Calculations on Ca_Al in aluminum nitride (spin magnetic moments of 1 and 0 μB in charge states 0 and -1, respectively) with HSE06 + one-dimensional multiphonon theory (remark: the carrier changes its orbital on the way; from an extrapolated curve; near or past the s-wave limit, so it only shows fast capture; depends on where the coupling is taken; such values missed their lab check badly, and real capture can be far faster) yield a direct multiphonon capture cross-section at 300 K (hole capture at charge -1) of 3.1e-14 cm², a direct multiphonon capture cross-section at 150 K (hole capture at charge -1) of 5.7e-14 cm², a direct multiphonon capture cross-section at 450 K (hole capture at charge -1) of 2.3e-14 cm², a direct multiphonon capture coefficient at 300 K (hole capture at charge -1) of 2.9e-07 cm³/s and an activation energy of the capture cross-section near 300 K (hole capture at charge -1) of -0.02 eV.
Calculations on Co_Si in zinc-blende Si0.5Ge0.5 (ordered compound, not a random alloy, M_tot(q = -1) = 2 μB, M_tot(q = -2) = 3 μB) with HISS + one-dimensional multiphonon theory with HSE06 coupling (remark: the carrier changes its orbital on the way; other routes probably dominate; such values missed their lab check badly, and real capture can be far faster) yield a direct multiphonon capture cross-section at 300 K (electron capture at charge -1) of 2.9e-23 cm².
Calculations on K_Ga in gallium nitride (spin magnetic moments of 1 and 0 μB in charge states -1 and -2, respectively) with r²SCAN + one-dimensional multiphonon theory with HSE06 coupling (remark: from an extrapolated curve; other routes probably dominate; such values missed their lab check badly, and real capture can be far faster) yield a direct multiphonon capture cross-section at 300 K (hole capture at charge -2) of 2.7e-18 cm².
With HSE06 + one-dimensional multiphonon theory, we obtain for Ga on Si's site next to interstitial C in diamond cubic Si (Fd-3m) (net spin 0 μB at charge +1 and 1 μB at charge 0, in a metastable form at charge 0) (remark: it has rearranged away from the named sites; one vibration describes it poorly; from an extrapolated curve; near or past the s-wave limit, so it only shows fast capture; such values missed their lab check badly, and real capture can be far faster) a direct multiphonon capture cross-section at 300 K (electron capture at charge +1) of 2.6e-13 cm², a direct multiphonon capture cross-section at 150 K (electron capture at charge +1) of 3.2e-13 cm², a direct multiphonon capture cross-section at 450 K (electron capture at charge +1) of 1.8e-13 cm², a direct multiphonon capture coefficient at 300 K (electron capture at charge +1) of 5.3e-06 cm³/s and an activation energy of the capture cross-section near 300 K (electron capture at charge +1) of -0.02 eV.
With DD-r²SCAN + one-dimensional multiphonon theory with HSE06 coupling, we obtain for V_Hf in hafnium oxide (Pca2_1) (spin magnetic moments of 1 and 0 μB in charge states -1 and -2, respectively) (remark: from an extrapolated curve; near or past the s-wave limit, so it only shows fast capture; such values missed their lab check badly, and real capture can be far faster) a direct multiphonon capture cross-section at 300 K (hole capture at charge -2) of 2.4e-14 cm².
With HSE06 + one-dimensional multiphonon theory, we obtain for a vacancy of N next to a vacancy of Si in beta-Si3N4 (P63/m) (on the N site with 3 Si neighbours at a mean 1.74 Å, net spin 1 μB at charge 0 and 0 μB at charge -1, in a metastable form at charge 0) (remark: from an extrapolated curve; near or past the s-wave limit, so it only shows fast capture; such values missed their lab check badly, and real capture can be far faster) a direct multiphonon capture cross-section at 300 K (hole capture at charge -1) of 3e-13 cm², a direct multiphonon capture cross-section at 150 K (hole capture at charge -1) of 5.8e-13 cm², a direct multiphonon capture cross-section at 450 K (hole capture at charge -1) of 2.2e-13 cm², a direct multiphonon capture coefficient at 300 K (hole capture at charge -1) of 3.5e-06 cm³/s and an activation energy of the capture cross-section near 300 K (hole capture at charge -1) of -0.02 eV.
Calculations on V_C-B_Si in 4H-silicon carbide (hexagonal C site plus cubic (k) Si site, M(q = 0) = 1 μ_B, M(q = -1) = 0 μ_B) with HISS + one-dimensional multiphonon theory with HSE06 coupling (remark: such values missed their lab check badly, and real capture can be far faster) yield a direct multiphonon capture cross-section at 300 K (electron capture at charge 0) of 3.9e-14 cm².
With HISS + one-dimensional multiphonon theory with HSE06 coupling, we obtain for Pt on Hf's site in HfZrO4 (Pc) (net spin 1 μB at charge -1 and 0 μB at charge -2, in a metastable form at charge -1) (remark: the host also self-traps holes; from an extrapolated curve; other routes probably dominate; near or past the s-wave limit, so it only shows fast capture; depends on where the coupling is taken; such values missed their lab check badly, and real capture can be far faster) a direct multiphonon capture cross-section at 300 K (hole capture at charge -2) of 7.1e-19 cm².
With HISS + one-dimensional multiphonon theory with HSE06 coupling, we obtain for Se_O in IGZO (P2/m) (ordered-cation cell, O site, neighbours 1 Ga + 3 In, d_avg = 2.15 Å, M = 1 μB (q = +1), M = 0 μB (q = 0), metastable at q = +1) (remark: one charge is never the lowest (negative U); from an extrapolated curve; other routes probably dominate; such values missed their lab check badly, and real capture can be far faster) a direct multiphonon capture cross-section at 300 K (hole capture at charge 0) of 4.5e-17 cm².
With HSE06 + one-dimensional multiphonon theory, we obtain for Os_Si in quartz (silica) (P3_221) (total spin moment of 0 μB in the 0 charge state and 1 μB in the -1 charge state, with a metastable structure in the -1 charge state) (remark: the spin is unsure; a lower electronic state was found; the carrier changes its orbital on the way; from an extrapolated curve; depends on where the coupling is taken; such values missed their lab check badly, and real capture can be far faster) a direct multiphonon capture cross-section at 300 K (electron capture at charge 0) of 2.7e-17 cm², a direct multiphonon capture cross-section at 150 K (electron capture at charge 0) of 2.4e-17 cm², a direct multiphonon capture cross-section at 450 K (electron capture at charge 0) of 3e-17 cm², a direct multiphonon capture coefficient at 300 K (electron capture at charge 0) of 4.6e-10 cm³/s and an activation energy of the capture cross-section near 300 K (electron capture at charge 0) of 0.01 eV.
With HISS + one-dimensional multiphonon theory with HSE06 coupling, we obtain for Mn_Zn in zinc oxide (spin magnetic moments of 3 and 4 μB in charge states +2 and +1, respectively) (remark: such values missed their lab check badly, and real capture can be far faster) a direct multiphonon capture cross-section at 300 K (hole capture at charge +1) of 1.4e-20 cm².
Calculations on Mn_Ga in monoclinic gallium oxide (Ga site, CN = 6 (O), d_avg = 2.00 Å, M = 4 μB (q = 0), 5 μB (q = -1)) with r²SCAN + one-dimensional multiphonon theory with HSE06 coupling (remark: from an extrapolated curve; depends on where the coupling is taken; such values missed their lab check badly, and real capture can be far faster) yield a direct multiphonon capture cross-section at 300 K (electron capture at charge 0) of 1.6e-19 cm².
Calculations on Au_Ge in germanium (spin magnetic moments of 0 and 1 μB in charge states +1 and 0, respectively) with HSE06 + one-dimensional multiphonon theory (remark: the spin is unsure; from an extrapolated curve; such values missed their lab check badly, and real capture can be far faster) yield a direct multiphonon capture cross-section at 300 K (hole capture at charge 0) of 5.5e-14 cm², a direct multiphonon capture cross-section at 150 K (hole capture at charge 0) of 8.2e-14 cm², a direct multiphonon capture cross-section at 450 K (hole capture at charge 0) of 4.1e-14 cm², a direct multiphonon capture coefficient at 300 K (hole capture at charge 0) of 1e-06 cm³/s and an activation energy of the capture cross-section near 300 K (hole capture at charge 0) of -0.02 eV.
With DD-r²SCAN + one-dimensional multiphonon theory with HSE06 coupling, we obtain for Ni_Zn in zinc selenide (spin magnetic moments of 2 and 1 μB in charge states 0 and -1, respectively) (remark: other routes probably dominate; such values missed their lab check badly, and real capture can be far faster) a direct multiphonon capture cross-section at 300 K (electron capture at charge 0) of 3.1e-20 cm².
Calculations on Te_O in monoclinic zirconia (O site, CN = 4 (Zr), d_avg = 2.21 Å, M = 0 μB (q = +4), 1 μB (q = +3)) with r²SCAN + one-dimensional multiphonon theory with HSE06 coupling (remark: it has rearranged away from the named sites; one charge is never the lowest (negative U); from an extrapolated curve; other routes probably dominate; such values missed their lab check badly, and real capture can be far faster) yield a direct multiphonon capture cross-section at 300 K (electron capture at charge +4) of 9.3e-15 cm².